DFT results

* Zr6CuP2 [P-62m]: GGA-PBEsol bulk resistivity at room temperature 67.8 μΩ cm
* Lu2SSe2 [Immm]: GGA-PBEsol B_0 50 GPa
* Al1 C1 La1 O1 [P63mc, hexagonal]: DFT-LDA theoretical minimum direct band gap 1.438 eV
* Mo2CrS2Se4 [P3m1], -2% biaxial strain in the (0001) plane: rVV10 (remark: not the ground state; doubtful; without LO-TO splitting) highest optical phonon frequency at Γ 453 cm-1
* Ag1 La1 Sc1 Y1 [P4mm, tetragonal]: GGA-PBEsol basal-plane ρλ 10.11 10⁻¹⁶ Ω m², ρ_0λ along c 17.52 10⁻¹⁶ Ω m², Hill-averaged Poisson ratio 0.270, longitudinal sound velocity v_l (polycrystalline) 3.617 km s⁻¹, polycrystalline transverse sound velocity 2.030 km s⁻¹, elastic Debye temperature θ_D 227.9 K
* Al2 Ge1 Mg1 N4 [I-42m, tetragonal]: MGGAC theoretical minimum direct band gap 4.371 eV
* Hf1 O8 Sn3 [Pmmm, orthorhombic]: r2SCANh theoretical energy gap 3.25 eV
* Cl1 O6 Pt1 Rb1 [P312, trigonal], +0.5% [0001] uniaxial strain: r2SCAN+rVV10 average volume per atom 14.4 Å3/atom
* O4 Pb1 Zr1 [I41md, tetragonal]: r²SCAN average volume per atom 13.5 Å3/atom
* Ba1 Rb2 Sn2 Te4 [C2/m, monoclinic]: GGA-PBEsol G_Hill 10.11 GPa, polycrystalline Young's modulus (Hill) 25.54 GPa, Hill-averaged Poisson ratio 0.263, longitudinal sound velocity v_l (polycrystalline) 2.496 km s⁻¹, polycrystalline transverse sound velocity 1.415 km s⁻¹
* As1 Au1 Ca1 [P-62m, hexagonal]: r²SCAN (remark: doubtful: it includes the strain energy of another functional's geometry) heat of formation -0.92 eV atom⁻¹
* Ca1 Mg1 O2 [Pmmn, orthorhombic], +1.6% biaxial strain parallel to (001): rigid-ion Morse (force field) energy difference ΔE with respect to the unstrained lattice 4.667 meV atom⁻¹, mean in-plane stress σ_∥ (positive = tensile) 3.914 GPa